Y4IrCuZn2 in R-3m, rhombohedral | PET-MAD-S 1.6 (machine-learned potential) | formation energy from the elements -0.5 eV per atom